We ran ωB97M-V//r2SCAN+rVV10 with a CCSD(T) cluster correction on the reaction Cl* + H* → HCl(g) (recombinative desorption) with one atom from each of two neighbouring top atoms that aren't dimerised (SiH-Cl and SiH-H) on otherwise H-covered Si(001)-(2×1) with an in-plane strain of +1.5% (2.44 nm² cell) (remark: r2SCAN+rVV10 missed its lab check on barriers; a lower path may exist) and found that its activation barrier is 2.41 eV and its reverse barrier (from the adsorbed products) is 1.58 eV.
When the reaction O-H* + Ru(EtCp)(dmpd) → O-Ru(EtCp)* + Hdmpd (first ligand exchange; dmpd = 2,4-dimethylpentadienyl) on hydroxylated (101) surface of α-cristobalite SiO₂, 4.9 OH nm⁻², all single silanols (1.63 nm² cell) is calculated with rev-vdW-DF2//r2SCAN+rVV10 (remark: r2SCAN+rVV10 missed its lab check on barriers), the activation barrier (from the adsorbed state) is 1.08 eV, the transition-state energy (relative to the separated reactants) is 0.19 eV, the reverse barrier (from the adsorbed products) is 0.59 eV and the overall barrier (largest rise from any state to a later one, desorption included) is 2.34 eV.
We ran ωB97M-V//r2SCAN+rVV10 on the reaction H* + H* → H2(g) (recombinative desorption) at neighbouring atoms of two dimers in one row (Si-H and Si-H) on H-covered Si₀.₅Ge₀.₅(001), 2×1 reconstructed (2.46 nm² cell) (remark: r2SCAN+rVV10 missed its lab check on barriers; one random arrangement of the alloy) and found that its activation barrier is 2.86 eV, its reverse barrier (from the adsorbed products) is 0.17 eV and its overall barrier (largest rise from any state to a later one, desorption included) is 2.86 eV.
When the reaction N-H* + HfCl4 → N-HfCl3* + HCl (first ligand exchange) on aminated monoclinic HfO2(001), with 3.8 bridging NH2 and 3.8 bridging OH per nm² (1.06 nm² cell) is calculated with RPBE//r2SCAN+rVV10 (remark: r2SCAN+rVV10 missed its lab check on barriers; other bonds change too), the activation barrier (from the adsorbed state) is 1.85 eV, the transition-state energy (relative to the separated reactants) is 1.55 eV, the reverse barrier (from the adsorbed products) is 0.10 eV and the overall barrier (largest rise from any state to a later one, desorption included) is 1.85 eV.
When the reaction O-H* + Mo(C6H6)2 → O-Mo(C6H6)(C6H6·H)* on beta-Si₃N₄ (0001) with 6.0 OH and 6.0 NH groups per nm² (1.50 nm² cell) is calculated with optB88-vdW//r2SCAN+rVV10 (remark: r2SCAN+rVV10 missed its lab check on barriers; a lower path may exist; the slab has a lower form), the activation barrier (from the adsorbed state) is 1.41 eV.